DFT results

coincidence interface of tetragonal MoSi2(110) with Si-terminated 3C-SiC(111), surface cell ratio 4:9, misorientation 0.1°, ε1 = -2% and ε2 = -2.3% in SiC by r²SCAN (remark: an idealized interface) => shortest Mo-C distance across the interface 3.04 Å, shortest Mo-Si distance across the interface 2.52 Å, shortest Si-C distance across the interface 3.09 Å, shortest Si-Si distance across the interface 2.34 Å